Calculated properties

VAgMgO4 [I-4] by mBJ -> effective mass of electrons 2.58 m_e
Ba6Se3Te2S [C2/m] by PBEsol (remark: doubtful) -> effective mass of electrons 0.40 m_e
ordered Ti0.5Hf0.5S1.5Se0.5 [P3m1] by MGGAC -> effective mass of electrons 0.84 m_e
BaSr2CaSe4 [P2/m] by r²SCAN (remark: doubtful) -> effective mass of electrons 0.41 m_e
BaLiAs [P63/mmc] by BLYP (remark: doubtful) -> effective mass of electrons 0.24 m_e
Zn2Sr2Sb2O [P63/mmc] by r²SCAN -> effective mass of electrons 0.26 m_e
ordered NaHgTe0.25Se0.75 [Cm] by r²SCAN -> effective mass of electrons 0.37 m_e
Cd2Zn4S2TeSe3 [C2] by GLLB-SC -> effective mass of electrons 0.13 m_e
HgAg2GeS2Se2 [Fmm2] by HSE06 -> effective mass of electrons 0.11 m_e
AuLi2NaI4 [I-42m] by LDA -> effective mass of electrons 0.30 m_e
H4SnNBr3 [R3] by rVV10 -> effective mass of electrons 0.68 m_e
SnAlNaTe2Se2 [C2] by MS1 -> effective mass of electrons 0.69 m_e
TaLaSr2O6 [C2/m] by WC -> effective mass of electrons 0.76 m_e
Au3La3Sb2AsH3 [R3] by r²SCAN -> effective mass of electrons 0.68 m_e
CsNaCdO2 [C2/m] by PBEsol -> effective mass of electrons 0.28 m_e
Mg3Se2Te [I-4m2] by vdW-DF-C09 -> effective mass of electrons 0.19 m_e